DFT results

Formula; Symmetry; System; Method; Remark; Result
Ta3NbC4; R-3m; -; PBEsol; -; "near-Fermi-level density of states (DOS, window half-width ≈ 0.4 eV) 0.322 states/eV per atom; VRH shear modulus G 224.0 GPa; modulus of elasticity (Hill average) 550.6 GPa; C11 620.6 GPa; C12 175.5 GPa; C13 220.8 GPa"
Fe3In; P6_3/mmc, hexagonal; neutral In-site vacancy (V_In), 24-atom cell; MS1; -; "near-Fermi-level density of states (DOS, window half-width ≈ 0.4 eV) 0.642 states/eV per atom; spin polarisation near the Fermi level -35.23 %; total spin moment m_s of the cell 45.93 Bohr magnetons; largest single-site spin moment (m_max) 2.639 Bohr magnetons"
HfZrTa2Se8; Cm, monoclinic; Br replacing Se (Br_Se) (site 6 of 8), 1 in 16; r2SCAN+rVV10; -; near-Fermi-level density of states (DOS, window half-width ≈ 0.4 eV) 0.354 states/eV per atom
Y2Ir4NiGa3; C222; -; r2SCAN; -; near-Fermi-level density of states (DOS, window half-width ≈ 0.4 eV) 0.622 states/eV per atom
Sc3TiNi4; Fmmm, orthorhombic; -; PBEsol; -; near-Fermi-level density of states (DOS, window half-width ≈ 0.4 eV) 0.869 states/eV per atom
Al4Nb3C6; R-3m; neutral Al-on-Nb antisite (site 1 of 2), 52-atom cell; optB88-vdW; -; near-Fermi-level density of states (DOS, window half-width ≈ 0.4 eV) 0.241 states/eV per atom
La2Rh4ZnGe3; C222, orthorhombic; As replacing Ge (As_Ge) (4-fold site), 1 in 9; r2SCAN+SOC; -; near-Fermi-level density of states (DOS, window half-width ≈ 0.4 eV) 0.549 states/eV per atom
ScRuNiSi2; I-4m2, tetragonal; neutral Ni-site vacancy (V_Ni), 25-atom cell; HSE03; -; near-Fermi-level density of states (DOS, window half-width ≈ 0.4 eV) 0.383 states/eV per atom
CrRh2Ni5; Pbam; neutral Rh-on-Ni antisite (site 1 of 3), 32-atom cell; r2SCAN+rVV10; -; near-Fermi-level density of states (DOS, window half-width ≈ 0.4 eV) 1.365 states/eV per atom
Ta4V5WC5; P3m1; Zr substituting for Ta (site 2 of 4), 25% Zr; PBEsol+SOC; -; near-Fermi-level density of states (DOS, window half-width ≈ 0.4 eV) 0.568 states/eV per atom
Hf2TaNb3C6; P-3m1, trigonal; -; HSE06; -; near-Fermi-level density of states (DOS, window half-width ≈ 0.4 eV) 0.254 states/eV per atom
Ti2VC; P6_3/mmc, hexagonal; -; r2SCAN+rVV10; doubtful: the cell's symmetry or starting geometry may have kept it from a lower structure; near-Fermi-level density of states (DOS, window half-width ≈ 0.4 eV) 0.941 states/eV per atom
MgCo; Fd-3m, cubic; neutral Co-site vacancy (V_Co) (site 2 of 2), 24-atom cell; EV93; -; "near-Fermi-level density of states (DOS, window half-width ≈ 0.4 eV) 0.875 states/eV per atom; spin polarisation near the Fermi level -49.87 %; total spin moment m_s of the cell 15.54 Bohr magnetons; largest single-site spin moment (m_max) 1.685 Bohr magnetons"
BaMgPt2In; I-4m2, tetragonal; Ge replacing In (Ge_In), 1 in 5; HSE12; -; near-Fermi-level density of states (DOS, window half-width ≈ 0.4 eV) 0.382 states/eV per atom
Yb9Si13Ge2; R3, rhombohedral; far pair; r2SCAN; doubtful; near-Fermi-level density of states (DOS, window half-width ≈ 0.4 eV) 3.897 states/eV per atom
ScPt12Sn3; P4/mmm, tetragonal; neutral Sc-on-Sn antisite defect (Sc_Sn) (site 1 of 2), 32-atom cell; vdW-DF3-opt1; -; near-Fermi-level density of states (DOS, window half-width ≈ 0.4 eV) 0.492 states/eV per atom